At the r²SCAN+rVV10 level, LiGa$_{3}$I$_{4}$ (I4/mmm) shows an electron mass m* in the basal (ab) plane of 0.25 m_e and a m$_{e}$* along c of 0.52 m_e.